First-principles data

Q: What does DFT-r2SCAN give for Ca3Cu2O4Cl2 (#139)?
A: The hole effective mass in the ab plane is 0.34 mₑ.

Q: What does r2SCAN+rVV10 give for K3TeCl (#11)?
A: The hole effective mass along [010] is 0.44 mₑ.